At the r²SCAN on r²SCAN+rVV10 geometries level, a surface Si atom (bonded to 4 O, and to N of the adsorbate; 1.4 Å below the adsorbate-free surface's top heavy atom) beside intact adsorbed SiMe3(NHSiMe3) on dried non-crystalline SiO2 with strained, surface-exposed Si and free OH at an areal density of 1.4 nm⁻² (at a coverage of 0.69/nm²) (remark: one small patch, and a learned potential made the glass; the surface is metastable, as it has a lower form) shows a ground-state Bader charge of Si of 3.21 e and a Bader charge on core-ionised Si, counting the hole's positive charge of 3.26 e.